At the harmonic transition-state theory on optB88-vdW//rev-vdW-DF2 level, the reaction Rh(EtCp)(cod)* → Rh(cod)* + (EtCp)* on Rh(211) precovered with 7.9 NH per nm² (1.78 nm² cell, cod: 1,5-cyclooctadiene) (remark: the same calculation in rev-vdW-DF2 missed its lab check on clean surfaces' barriers; any barrier to entering the layer is left out; only an estimate, as no saddle converged; may be too fast, as any rise to the separated fragments isn't counted) shows a log10 of the probability of reaction per impinging gas molecule at 300 °C, provided the layer does not block it of -5.4. At the harmonic transition-state theory on rev-vdW-DF2 level, the elementary step CH3CH2OH* ⟶ CH2CH2OH* + H* on a Ru(0001) surface precovered with 4-isopropyltoluene at 0.6 nm⁻² (1.59 nm² cell, cymene: p-cymene) (remark: this method missed its lab check on clean surfaces' barriers; any barrier to entering the layer is left out) shows a log10 of the probability of reaction per impinging gas molecule at 300 °C, provided the layer does not block it of -3.1. According to harmonic transition-state theory on r²SCAN+rVV10//rev-vdW-DF2, the reaction Mo(PhMe)2* → Mo(cyclo[C(CH2)CHCHCHCHCH])(PhMe)* + H* on Mo(110) precovered with 1.1 PhMe per nm² (1.75 nm² cell) (remark: the same calculation in rev-vdW-DF2 missed its lab check on clean surfaces' barriers; the barrier may be far too high, as the path may not begin at the reactant's lowest pose; any barrier to entering the layer is left out; may be too fast, as any rise to the separated fragments isn't counted) has a log10 of the probability of reaction per impinging gas molecule at 300 °C, provided the layer does not block it of 0.0. At the harmonic transition-state theory on optB88-vdW//rev-vdW-DF2 level, the reaction O2* → 2 O* on Ir(111) precovered with 1.2 (Cp) per nm² (1.61 nm² cell) (remark: the same calculation in rev-vdW-DF2 missed its lab check on clean surfaces' barriers; any barrier to entering the layer is left out) shows a log10 of the probability of reaction per impinging gas molecule at 300 °C, provided the layer does not block it of 0.0.